Simulation summary

Calculations on Ti on In's site next to a vacancy of In in bixbyite In2O3 (Ia-3) (charge -1, spin 1/2, on the In site with 6 O at a mean 2.18 Å and the In site with 6 O at a mean 2.19 Å, about C1 symmetry, nucleus: In with 6 O at 2.16 to 2.20 Å, 2.2 Å from the atom with the most spin) with PBEsol on HSE06 geometries (remark: this charge is never the stable one) yield a CQ(¹¹⁵In) of 163 MHz and a spin-up minus spin-down electron count in the atom's Voronoi cell of -0.004 electrons. With r²SCAN on HSE06 geometries, we obtain for a vacancy of In in InGaZnO4 (P2/m) (Ga and Zn ordered in rows, charge -1, spin 1, on the In site with 6 O at a mean 2.19 Å, about C2h symmetry, nucleus: In with 6 O at 2.09 to 2.26 Å, 2.23 Å from the atom with the most spin, mean of 4 alike) (remark: this charge is never the stable one) a CQ(¹¹⁵In) of 143 MHz and a spin-up minus spin-down electron count in the atom's Voronoi cell of -0.006 electrons.